First-principles data

Formula	Symmetry	Case	Method	Remark	Result	measured
tetragonal Al₄CuAu	I422	Cu_{Al}⁰ center, 24-atom cell	PBE	-	density of states within about 0.4 eV of the Fermi energy 0.354 states/eV per atom	-
cubic Ti₂Ni	Fm-3m	Mn_{Ni} center, 1 in 8	SCAN	-	density of states within about 0.4 eV of the Fermi energy 1.366 states/eV per atom	-
Co2NiSi6	C2/m	neutral Ni vacancy, 36-atom cell	PBEsol	-	density of states within about 0.4 eV of the Fermi energy 0.273 states/eV per atom	-
monoclinic Sn₄Pt	C2/c	-	LAK	-	density of states within about 0.4 eV of the Fermi energy 0.294 states/eV per atom	-
cubic FeSiAs	F-43m	As_{Si}⁰ center, 24-atom cell	PBEsol	-	density of states within about 0.4 eV of the Fermi energy 0.636 states/eV per atom	-
hexagonal MnInO₃	P6₃/mmc	V_{O}⁰ center (4-fold site), 30-atom cell	PBE	not the ground state	density of states within about 0.4 eV of the Fermi energy 0.181 states/eV per atom; DOS spin polarization near EF 19.64 %; net spin magnetization integrated over the cell 23.14 μB; highest spin magnetic moment among all atomic sites 3.794 μB	-
orthorhombic Ti₃NbO₈	Cmmm	N_{O} center (site 2 of 3), 6.25% N	PBEsol	-	density of states within about 0.4 eV of the Fermi energy 0.403 states/eV per atom	-
monoclinic Sn₃Ge₇	Cm	V_{Ge}⁰ center (site 2 of 7), 30-atom cell	PBEsol	-	density of states within about 0.4 eV of the Fermi energy 0.250 states/eV per atom	-
corundum V₂O₃	-	-	AM05	-	density of states within about 0.4 eV of the Fermi energy 0.537 states/eV per atom; DOS spin polarization near EF 18.59 %; highest spin magnetic moment among all atomic sites 0.994 μB	ordered moment 1.2 μB (for V)
orthorhombic Cd₂PbSn₅Se₂Te₆	Fmmm	-	PBEsol	-	density of states within about 0.4 eV of the Fermi energy 0.172 states/eV per atom; mixing energy relative to Pb₃CdSeTe₃ and Sn₃CdSeTe₃ in the Pmmm structure -1.774 meV per atom	-
monoclinic Si₂CGe	Pm	V_{C}⁰ center (site 1 of 3), 24-atom cell	LDA	-	density of states within about 0.4 eV of the Fermi energy 0.201 states/eV per atom	-
C15 BiAu₂	-	Cd_{Au} center, 25% Cd	AM05	-	density of states within about 0.4 eV of the Fermi energy 0.315 states/eV per atom	-